Simulation summary

According to r2SCANh, CaAlSi2 [P-3m1] has a calculated electronic band gap of 0.00 eV. At the RPBE level, the (101) surface of Ti4PdZnGa10 [P4/mmm] shows an E_ads(H) from RPBE of -0.09 eV. At the r2SCAN meta-GGA level, a H_i center in Ti4Co9Al3 [P4/mmm] shows a binding energy for single-H insertion of 0.06 eV, an effective volume of one added hydrogen atom of 2.2 Å³, a difference in total cell magnetic moment (with minus without one interstitial H atom) of -0.38 μ_B and a net moment loss −ΔM on addition of one H atom of 0.38 μ_B. According to DFT (PBEsol), magnesium tungsten oxide [C2] has a shear modulus of 50 GPa and a Young's modulus of 128 GPa.